Q: What does GFN1-xTB (tight binding) give for In2AlP3 (P3m1, trigonal) (-0.8% uniaxial strain along [0001])?
A: The energy difference ΔE with respect to the unstrained lattice is 0.459 meV per atom and the applied uniaxial stress (σ > 0 for tension) is -0.689 GPa.

Task: estimate the MACE-MPA-0 (machine-learned potential) result for a sheet of PbTiBr6 (+3.2% uniaxial strain along a shortest lattice vector, other dimensions held).
Answer: energy difference ΔE with respect to the unstrained lattice 2.115 meV per atom and uniaxial stress (tension positive) 0.356 N/m

Task: estimate the DFT (PBE) result for BiPd (Cmc21) (+1% biaxial strain in the (001) plane) (remark: doubtful).
Answer: energy difference ΔE with respect to the unstrained lattice 1.329 meV per atom

Task: estimate the rigid-ion Morse (force field) result for Ba2ZrTiO6 (P4/mmm, tetragonal) (+1% uniaxial strain along [001]).
Answer: energy difference ΔE with respect to the unstrained lattice 1.039 meV per atom and applied uniaxial stress (σ > 0 for tension) 2.384 GPa

Task: estimate the DFT (PBE) result for an isolated sheet of BiSb3S3Te3 (+3% biaxial strain in its plane).
Answer: energy difference ΔE with respect to the unstrained lattice 10.14 meV per atom and avg. in-plane σ2D (tension > 0) 1.780 N/m

Task: estimate the PET-OMAD-S (machine-learned potential) result for HfW2Mo3N6 (P-3m1, trigonal) (+0.75% biaxial strain in the (11-20) plane).
Answer: energy difference ΔE with respect to the unstrained lattice 2.453 meV per atom and mean biaxial stress (tension positive) 4.987 GPa

Task: estimate the MACE-MPA-0+D3(BJ) (machine-learned potential) result for Mg2SiGeO6 (R3, rhombohedral) (+1% biaxial strain in the (0001) plane).
Answer: energy difference ΔE with respect to the unstrained lattice 2.782 meV per atom and mean biaxial stress (tension positive) 4.713 GPa

Q: What does MACE-MPA-0 (machine-learned potential) give for In2AlNSb2 (I-4m2, tetragonal) (-2% biaxial strain in the (001) plane)?
A: The energy difference ΔE with respect to the unstrained lattice is 3.549 meV per atom and the mean biaxial stress (tension positive) is -1.061 GPa.

Q: What does PET-OMat-S (machine-learned potential) give for ordered Hf0.25Ti0.75O2 (Cmmm, orthorhombic) (+4.5% biaxial strain in the (010) plane, other dimensions held)?
A: The energy difference ΔE with respect to the unstrained lattice is 74.76 meV per atom and the mean biaxial stress (tension positive) is 21.28 GPa.

Task: estimate the PW91 result for HfZrNb2O8 (Pmm2, orthorhombic) (+1% biaxial strain in the (001) plane, other dimensions held).
Answer: energy difference ΔE with respect to the unstrained lattice 4.170 meV per atom and mean biaxial stress (tension positive) 5.595 GPa

Task: estimate the DFT (PBE) result for B2NP (R3m) (-2% biaxial strain in the (0001) plane).
Answer: energy difference ΔE with respect to the unstrained lattice 11.86 meV per atom and mean biaxial stress (tension positive) -11.11 GPa

Q: What does DFT (PBEsol) give for Hf2ZrTiO8 (Pm, monoclinic) (-0.8% uniaxial strain along [010])?
A: The energy difference ΔE with respect to the unstrained lattice is 0.551 meV per atom and the applied uniaxial stress (σ > 0 for tension) is -1.722 GPa.

Q: What does MACE-MPA-0 (machine-learned potential) give for VNbS4 (Cmmm, orthorhombic) (+3% biaxial strain in the (001) plane)?
A: The energy difference ΔE with respect to the unstrained lattice is 15.22 meV per atom and the mean biaxial stress (tension positive) is 4.127 GPa.

Task: estimate the PET-OMAD-S (machine-learned potential) result for ordered TiSi0.875Ge0.125 (P2/m, monoclinic) (+1.2% uniaxial strain along [100]) (remark: doubtful).
Answer: energy difference ΔE with respect to the unstrained lattice 0.325 meV per atom and applied uniaxial stress (σ > 0 for tension) 0.699 GPa

Task: estimate the DFT-LDA result for an isolated sheet of ordered TiSe0.25S1.75 (-1.5% uniaxial strain along a shortest lattice vector) (remark: doubtful: the cells may differ in a second way, such as a distortion that only some of them made, so their differences needn't come from the stated change).
Answer: energy difference ΔE with respect to the unstrained lattice 1.879 meV per atom and uniaxial stress (tension positive) -1.382 N/m

Task: estimate the DFT (PBE) result for CsCdBr3 (P63/mmc) (+2% uniaxial strain along [11-20]).
Answer: energy difference ΔE with respect to the unstrained lattice 0.645 meV per atom and applied uniaxial stress (σ > 0 for tension) 0.269 GPa

Task: estimate the AM05 result for ScCdInO4 (R3m, rhombohedral) (+1.6% biaxial strain in the (0001) plane).
Answer: energy difference ΔE with respect to the unstrained lattice 5.665 meV per atom and mean biaxial stress (tension positive) 3.876 GPa

Task: estimate the EAM (force field) result for CoFe (Amm2, orthorhombic) (+2.4% biaxial strain in the (100) plane).
Answer: energy difference ΔE with respect to the unstrained lattice 13.12 meV per atom and mean biaxial stress (tension positive) 7.274 GPa

Task: estimate the DFT (PBE) result for NaO (P-62m) (-2.4% biaxial strain in the (11-20) plane, other dimensions held).
Answer: energy difference ΔE with respect to the unstrained lattice 6.537 meV per atom and mean biaxial stress (tension positive) -3.254 GPa

Task: estimate the DFT-LDA result for Si2GeSn (P3m1) (+0.75% uniaxial strain along [11-20]).
Answer: energy difference ΔE with respect to the unstrained lattice 0.506 meV per atom and applied uniaxial stress (σ > 0 for tension) 0.916 GPa

Q: What does optB88-vdW give for GaAlAsSb (P3m1, trigonal) (+1% biaxial strain in the (0001) plane)?
A: The energy difference ΔE with respect to the unstrained lattice is 2.182 meV per atom and the mean biaxial stress (tension positive) is 1.257 GPa.

Q: What does DFT-LDA give for Pt3S2Se4 (Cm, monoclinic) (+2% uniaxial strain along [001], other dimensions held)?
A: The energy difference ΔE with respect to the unstrained lattice is 2.494 meV per atom and the applied uniaxial stress (σ > 0 for tension) is 2.430 GPa.

Task: estimate the DFT (PBEsol) result for ordered GeS0.5Te0.5 (Cm, monoclinic) (+2% biaxial strain in the (001) plane).
Answer: energy difference ΔE with respect to the unstrained lattice 3.793 meV per atom and mean biaxial stress (tension positive) 1.411 GPa

Q: What does EAM (force field) give for Fe2CuNi5 (Pmmm, orthorhombic) (+1% biaxial strain in the (001) plane)?
A: The energy difference ΔE with respect to the unstrained lattice is 0.951 meV per atom and the mean biaxial stress (tension positive) is 1.285 GPa.

Task: estimate the DFT (PBE) result for TiV4Si3 (I4/mcm, tetragonal) (-1.5% biaxial strain in the (001) plane).
Answer: energy difference ΔE with respect to the unstrained lattice 8.046 meV per atom and mean biaxial stress (tension positive) -6.248 GPa

Task: estimate the CHGNet 0.3.0 (machine-learned potential) result for B1 MgO (-1.5% biaxial strain in the (111) plane).
Answer: energy difference ΔE with respect to the unstrained lattice 3.510 meV per atom and mean biaxial stress (tension positive) -4.162 GPa

Task: estimate the rigid-ion Morse (force field) result for Ba2SnTiO6 (Fm-3m, cubic) (-2% uniaxial strain along [110]).
Answer: energy difference ΔE with respect to the unstrained lattice 4.126 meV per atom and applied uniaxial stress (σ > 0 for tension) -4.981 GPa

Q: What does PET-MAD-S 1.6 (machine-learned potential) give for Pb2ZrTiO6 (Pmm2, orthorhombic) (-1.2% biaxial strain in the (010) plane)?
A: The energy difference ΔE with respect to the unstrained lattice is 2.536 meV per atom and the mean biaxial stress (tension positive) is -2.550 GPa.

Q: What does PET-OMat-S (machine-learned potential) give for CoNiSi4 (C2/m, monoclinic) (-1.2% uniaxial strain along [100])?
A: The energy difference ΔE with respect to the unstrained lattice is 0.938 meV per atom and the applied uniaxial stress (σ > 0 for tension) is -1.974 GPa.

Q: What does MACE-MPA-0 (machine-learned potential) give for BaTaO3 (Pm-3m, cubic) (+2% biaxial strain in the (111) plane, other dimensions held)?
A: The energy difference ΔE with respect to the unstrained lattice is 12.20 meV per atom and the mean biaxial stress (tension positive) is 6.682 GPa.

Q: What does rigid-ion Morse (force field) give for TiSiO4 (Cmmm, orthorhombic) (-1.5% uniaxial strain along [100])?
A: The energy difference ΔE with respect to the unstrained lattice is 2.272 meV per atom and the applied uniaxial stress (σ > 0 for tension) is -5.257 GPa.

Q: What does DFT (PBE) give for Sc2In3Al3N8 (Cmm2, orthorhombic) (+0.75% shear strain between [100] and [001])?
A: The energy difference ΔE with respect to the unstrained lattice is 0.200 meV per atom and the shearing stress is 0.634 GPa.